DFT results

Within PBEsol on HSE06 geometries, a nearest-neighbor Hf_La–V_La pair in hexagonal La2O3 (P-3m1) (charge -3, spin 1/2, about C1 symmetry, nucleus: La with 7 O at 2.39 to 2.74 Å, 3.88 Å from the atom with the most spin) (remark: not fully relaxed; probably depends on the cell's size; the isotropic part lacks core polarization) is found to have an isotropic part of the ¹³⁹La hyperfine tensor of 11.4 MHz and a lanthanum-139 axial hyperfine parameter b (with A∥ = a + 2b) of 7.60 MHz.